Computed values

According to r2SCAN, one impact of a neutral 25 eV Ar atom on fully OH-terminated Si(111) surface (incident along the normal, aimed at a point 0.1 Å from the highest Si atom, on a line that passes 0.70 Å from H 2.1 Å above the top and 0.18 Å from O 1.7 Å above the top, slab at 0 K) (remark: not checked against measurements; a longer run might end differently; one trajectory, not a mean) has a lasting change in total energy on going from the undisturbed target and free incident particle to the relaxed target plus any departed particles at rest of 5.26 eV.